Simulation summary

When a Li_Si center in niobium disilicide (P6_222) (chemical potentials bounded by the elemental phases or spontaneous vacancy formation, competing compounds not considered) is calculated with PBEsol on r²SCAN geometries (remark: not checked against measurements), the solution energy of Li under Nb-rich conditions, relative to bulk Li is 0.43 eV and the solution energy of Li under Si-rich conditions, relative to bulk Li is 1.42 eV.
We ran r²SCAN+rVV10 on perovskite BaZrO3 with 1 Y for Zr and 1 Ta for Zr in 8 formula units (lowest arrangement found, stress-free, space group P4/m, pseudocubic axes a ≤ b ≤ c) (remark: this method missed its lab check) and found that its soft-mode frequency along the a axis is 93 1/cm, its soft-mode frequency (E ∥ b) is 93 1/cm, its c-axis soft-mode frequency is 113 1/cm, its soft-mode fraction of the ionic dielectric tensor component ε_ion,aa is 0.27, its relative weight of the soft mode in the phonon part of the permittivity (E ∥ b) is 0.27 and its relative contribution of the soft mode to the lattice dielectric constant along c is 0.13.
When the reconstructed clean β-Si3N4(0001) surface after adsorption of 1.3 HF molecules per nm² (1.50 nm² supercell) is calculated with r²SCAN+rVV10, the ⟨q_Bader⟩, added F, CN_Si = 1 is -0.87 e and the mean F-Si bond distance for added F coordinated to 1 Si is 1.584 angstrom.
We ran r²SCAN+rVV10 on an F atom (bonded to Hf; one of 2 alike) of intact adsorbed HfF4 on hydroxylated monoclinic ZrO2(-111) surface (4.5 bridging OH/nm²) (adsorbed at a surface density of 0.75 × 10¹⁴ per cm²) (remark: a bond of the surface opens) and found that its F-Hf bond distance is 1.92 angstrom and its z − z(top heavy atom of the adsorbate-free surface) is 2.9 angstrom.
We ran rev-vdW-DF2 on the band of the symmetric Si-O stretch of O bonded to Ga and Si (mixed with the Ga-O stretch of O bonded to Ga and Si; one mode per cell) at the reacting site after the step O-H* + O-SiH2(NEt2)* → (O)2SiH2* + HNEt2 (earlier: SiH2(NEt2)2 binds at O-H and loses NEt2 as HNEt2) on a-InGaZnO4 terminated by OH at an areal density of 6.9 nm⁻² (1.2 nm² surface cell) (remark: such values missed their lab check in r2SCAN+rVV10; one small patch, and a learned potential made the glass; the product may have lower forms) and found that its harmonic wavenumber is 917 1/cm.
We ran LAK on r²SCAN geometries on a Ga atom (bonded to 4 O; to 5 O without the defect; 3.94 Å from the defect) at interstitial H (charge -1; as a hydroxyl; nearest metals Ga at 2.6 Å, In at 2.7 Å, Ga at 2.8 Å, Ga at 2.9 Å and Ga at 3.2 Å) in non-crystalline In-Ga oxide of metal composition In:Ga = 1:5 (remark: such values missed their lab check; a learned potential made the glass; metals trap two of the electrons, and in HSE06 such forms are almost never as stable as charge +1; includes a lasting rearrangement of the glass) and found that its nuclear quadrupole coupling constant C_Q of ⁷¹Ga is -31.9 MHz.
We ran DFT-r2SCAN on a Sn_Mg center in MgZn3Se4 (P-43m) (alloy with ordered site occupancies) and found that its minimum Sn–Se interatomic distance in charge state 0 is 2.84 angstrom and its off-centre displacement of the Sn atom at charge 0 is 0.04 angstrom.
We ran HSEsol on P_Si-Y_Hf in hafnon (hafnium silicate) (ground-state configuration in each charge state) (remark: not checked against measurements) and found that its P_min (q = -2, EF at VBM), lowest principal value of the elastic dipole tensor Pij (P > 0 for expansion) is 17.0 eV, its intermediate principal value of the elastic dipole tensor (positive = expansive) for charge state -2, Fermi level at the VBM is 19.2 eV and its elastic dipole tensor, max. principal value (q = -2, EF at VBM, > 0 for expansion) is 27.8 eV.
We ran DFT-PBEsol on a Mn_Ga center in gallium antimonide (q = -1, 5 unpaired spins) (remark: the host's gap nearly or wholly closes in this functional) and found that its spring constant along the Mn–Sb axis for each of the 4 nearest Sb atoms is 5.3 eV/Å².
When the reaction NH3 → NH2* + H* (dissociative adsorption) on clean Al(111) (1.10 nm² supercell) is calculated with RPBE//r²SCAN+rVV10 (remark: r2SCAN+rVV10 missed its lab check on barriers), the Ea from the adsorbed state is 1.37 eV, the TS energy vs. separated reactants is 1.01 eV and the backward reaction barrier is 0.58 eV.
When an H atom (of a hydroxyl; nearest O at 0.981 and 1.87 Å; its O has Zn at 2.02 Å (which has 4 O), Zn at 2.04 Å (5 O), In at 2.42 Å (5 O)) at interstitial H (charge -1; as a hydroxyl; nearest metals Zn at 2.3 Å, Zn at 2.6 Å, In at 2.7 Å, In at 2.9 Å and In at 2.9 Å) in amorphous phase of In-Ga-Zn-O with 5:1:6 cation stoichiometry is calculated with HSE06 on r²SCAN geometries (remark: such values missed their lab check, which had only other elements; a learned potential made the glass; it may ionize in a larger cell; metals trap two of the electrons, and in HSE06 such forms are almost never as stable as charge +1; includes a lasting rearrangement of the glass), the ²H quadrupole coupling C_Q (eQV_zz/h) is 0.249 MHz and the asymmetry parameter η of the electric field gradient tensor is 0.07.
When the fourth transition state in the aqueous cleavage of the Si-Ge bond of Si(OH)3-GeH3 (a cluster model of SiGe) by water (helped by NH3) (3 further explicit waters, etchant at 1 mol/L, associative path; at this point: H transfer) is calculated with ωB97M-V/SMD//B3LYP-D4, the IAO partial charge of the central Si is 1.92 e and the intrinsic atomic orbital (IAO) charge of the departing germanium is -0.14 e.
When a Ba_Hf center in HZO (Cmmm) (under the most favourable growth conditions for the dopant, Δμ_Ba = -5.74 eV and Δμ_Hf = -9.21 eV relative to the elemental phases) is calculated with r²SCAN with HSE06 band edges (remark: the host itself is unstable; the chemical potentials are unsure; not converged with the cell's size; not checked against measurements), the E_form at the VBM (q = +2) is 4.97 eV, the E_form at the VBM (q = +1) is 5.32 eV, the E_form at the VBM (q = -2) is 7.81 eV and the ΔHf (EF = E_VBM + Eg/2) is 2.51 eV.
When an O atom (bonded to 3 W of the surface) of the adsorbed product of the step OH* → O* + H* (earlier: OH is adsorbed alone) on clean W(110) (adsorbed at a surface density of 0.88 × 10¹⁴ per cm²) is calculated with PBEsol ΔSCF on r²SCAN+rVV10 geometries (remark: not checked against measurements; the product may have lower forms), the EB(O 1s) + Φ(adsorbate-free surface) − EB(O 1s of O bonded to 2 H in gas-phase H2O) is -4.23 eV.
When PH3 on AlN(0001) carrying F at a 3:4 ratio to the top Al atoms (adsorbed without dissociation, 1.00/nm²) is calculated with HSE06-D3//r²SCAN+rVV10 (remark: not checked against measurements; the slab has an unscreened polarization field; a bond of the surface opens), the adsorption energy (negative if bound) is -2.00 eV.
We ran HISS + one-dimensional multiphonon theory with HSE06 coupling on O_N-H_i in gallium nitride (total spin moment of 1 μB in the +1 charge state and 0 μB in the 0 charge state, with a metastable structure in the +1 charge state) (remark: one charge is never the lowest (negative U); the pair isn't bound at some charges; such values missed their lab check badly, and real capture can be far faster) and found that its direct nonradiative multiphonon hole capture cross section at T = 300 K, initial charge state 0 is 2.3e-15 cm².
When gaseous Co(MeCp)(chd)⁺ (cation of: (1,3-cyclohexadiene)(methylcyclopentadienyl)cobalt) is calculated with ωB97M-V//ωB97X-D3(BJ), the spin multiplicity of the ground state is 2.
When a T4-type C adatom (directly above a second-layer C) with a dangling bond backed by three Si, near nitrided SiO2 on the polar faces of 4H-SiC (0.5 Å into the amorphous SiO2 from interface 1, the Si face, (0001), of 4H-SiC against nitrided SiO2, total charge 0, reaction: C-H → bare C + H in a nearby bond) is calculated with r²SCAN + harmonic transition-state theory (remark: one path at one site in one model; more than one step, with one saddle converged; a lower spin state wasn't relaxed; only H's modes are counted; no tunnelling; the same calculation in HSE06 missed its lab check), the ratio of forward rate constants for H and D, kf(H)/kf(D), at 125 °C is 3.4 and the ratio of forward rate constants for H and D, kf(H)/kf(D), at 400 °C is 2.2.
We ran DFT-r2SCAN on a Zn atom (with a share of the trapped electrons; neighbours O at 1.91, 1.97 and 2.06 Å; nearest metal Ga at 2.52 Å; 2.91 Å from the defect) at interstitial H (charge -1; as a hydroxyl; nearest metals Ga at 2.4 Å, In at 2.8 Å, Zn at 2.9 Å, Zn at 3.0 Å and Ga at 3.6 Å) in amorphous In-Ga-Zn oxide (In:Ga:Zn = 3:2:1) (remark: such values missed their lab check; a learned potential made the glass; it may ionize in a larger cell; metals trap two of the electrons, and in HSE06 such forms are almost never as stable as charge +1; includes a lasting rearrangement of the glass) and found that its ⁶⁷Zn NMR quadrupolar coupling parameter C_Q is 31.2 MHz and its asymmetry parameter η of the electric field gradient tensor is 0.21.
When gaseous ZnHBr (name: bromohydridozinc) is calculated with binary-encounter-Bethe (BEB) theory on G0W0 levels//ωB97X-D3(BJ) (remark: not checked against measurements), the Maxwellian EII rate coefficient at kT_e = 2 eV is 2.3e-16 m³/s, the Maxwellian EII rate coefficient at kT_e = 3 eV is 1.9e-15 m³/s, the Maxwellian EII rate coefficient at kT_e = 5 eV is 1.2e-14 m³/s and the Maxwellian EII rate coefficient at kT_e = 10 eV is 6e-14 m³/s.
We ran RPBE//rev-vdW-DF2 on the reaction NiCp2(g) + 5 H2(g) → Ni(s) + 5 C2H4(g) (remark: this method missed its lab check, putting depositions too far uphill) and found that its electronic contribution to the reaction energy is -1.82 eV, its free energy change of the reaction at 200 °C, 1 bar of each gas is -1.21 eV, its free energy change of the reaction at 300 °C, 1 bar of each gas is -1.23 eV and its free energy change of the reaction at 400 °C, 1 bar of each gas is -1.23 eV.
We ran rev-vdW-DF2//r²SCAN+rVV10 on the reaction H(surface) + 1/2 Br2(g) → Br(surface) + 1/2 H2(g) on Ge(110), with one H on each top Ge atom, after replacing 8.8 H per nm² by Br (1.36 nm² cell) (remark: r2SCAN+rVV10 missed its lab check on metals; a rebuilt layer, which a real surface needn't reach) and found that its integral reaction energy at this coverage, averaged from zero coverage is -1.09 eV.
When gaseous PH(NEtMe)2 (name: bis(ethylmethylamino)phosphine) is calculated with G0W0@ωB97X-D3(BJ)//ωB97X-D3(BJ), the BE of occupied level 1 (levels counted from the highest, degeneracies grouped) is 8.2 eV, the BE of occupied level 2 (levels counted from the highest, degeneracies grouped) is 8.8 eV, the BE of occupied level 3 (levels counted from the highest, degeneracies grouped) is 9.4 eV, the BE of occupied level 4 (levels counted from the highest, degeneracies grouped) is 12.2 eV, the BE of occupied level 5 (levels counted from the highest, degeneracies grouped) is 12.6 eV and the BE of occupied level 6 (levels counted from the highest, degeneracies grouped) is 13.2 eV.
We ran HSE06 ΔSCF on r²SCAN+rVV10 geometries on a Xe atom (bonded to 2 F) of intact adsorbed XeF2 on fluorinated (-111) facet of m-HfO2 (θ_F = 18.3 nm⁻²) (adsorbed at a surface density of 0.76 × 10¹⁴ per cm²) (remark: its lab check passed, but had no case like this; the surface is metastable, as it has a lower form; a bond of the surface opens; less sure, as electrons probably drifted into a level that the hole pulls down) and found that its EB(Xe 3d5/2) (adsorbate-free surface E_vac = 0, calibrated to one experimental line) is 680.10 eV.
We ran r²SCAN+rVV10 on monoclinic P21/c Hf0.5Zr0.5O2 with 3.12% cation-site Ba doping and 1.56% of O sites vacant for charge compensation (epitaxially strained to the (001) plane of the polar phase at 0% biaxial strain, in its own lowest-energy orientation, single Zr16Hf15BaO63 SQS) (remark: not checked against measurements) and found that its energy relative to the polar o-phase (Pca2_1) film is -19.4 meV per formula unit.
When the etch step (*Si)3Si(OH) + HCl(g) → (*Si)2SiCl(OH) + *SiH (HCl breaking the Si-Si back bond) on OH-terminated Si(111) (one OH per top-layer Si) (cell area 1.15 nm²) is calculated with r²SCAN+rVV10 (remark: not checked against measurements; a proton is already shared or passed in the adsorbed state), the ΔE_ads prior to reaction (< 0 when bound) is -0.57 eV.
We ran r²SCAN on r²SCAN+rVV10 geometries on a C atom (in C8H23N2Si; bonded to 3 H and C; 4.0 Å above the adsorbate-free surface's top heavy atom; one of 2 alike) of reacted SiH2(NEt2)2 (turned into C8H23N2Si (with H from the slab, on Ru)) on Ru(0001), with a full layer of H in fcc hollows (coverage 0.63 per nm²) (remark: other products may be lower; the hole is probably overscreened in this small cell) and found that its final-state partial charge on C from Bader analysis, including the charge of the core hole is -1.12 e and its ΔN_Bader of the adsorbate (core-hole state minus ground state, overestimates charge transfer) is 0.39.
We ran r²SCAN+rVV10 with HSE06 band edges on Si on Al's site in Al4Sb3As (P-43m) (an ordered alloy, with the pure elements as reservoirs) (remark: not checked against measurements) and found that its ΔHf (EF = E_VBM + Eg/2) is 1.19 eV and its favored charge state for the Fermi level at the gap center is 1 e.
We ran DFT-r2SCAN on a single Sc impurity atom in fluorosilicate glass (FSG) (SiOF) with 7% F (net charge +1, mean of per-cell minimum-energy sites) (remark: the glass is a bond-switching model) and found that its Sc Bader charge is 2.01 e and its N↑ − N↓ is 0.0 μB.
We ran DFT-HSE06 on an O vacancy near the interface of HfO2/SiO2 on the Si(110) substrate (0.3 Å into a-SiO2 from interface 2 (first SiO2-HfO2 interface), site bonded to 1 Hf and 1 Si) (remark: one site in one model; shallow levels aren't counted; includes a wider rearrangement of the stack) and found that its charge state of lowest formation energy over the whole Si band gap is 2 e.
When a Ga atom (with a share of the trapped electrons; neighbours O at 1.83, 1.87 and 1.89 Å; nearest metal Ga at 2.32 Å; 4.73 Å from the defect) at an O vacancy holding one H (charge -1; as H on metal; the missing O was bonded to 3 Ga; nearest metals Ga at 1.8 Å, Ga at 1.8 Å, Ga at 2.5 Å, Ga at 3.4 Å and Ga at 3.7 Å) in non-crystalline Ga-Zn oxide of metal composition Ga:Zn = 5:1 is calculated with LAK ΔSCF on r²SCAN geometries (remark: not checked against measurements; a learned potential made the glass; metals trap two of the electrons; without the cell's charged background, about 0.2 eV higher per unit of positive charge), the ΔEB(Ga 2p) with respect to the pristine-film Ga average is -1.19 eV.
When the reaction HfH(cyclo[CCHCHCHCH])(NH)Cl* → Hf(cyclo[CCHCHCHCH])(NH)Cl* + H* on Hf/N-terminated HfN(100) is calculated with optB88-vdW//rev-vdW-DF2 (remark: the same calculation in rev-vdW-DF2 missed its lab check), the activation barrier relative to the adsorbed reactant is 0.69 eV.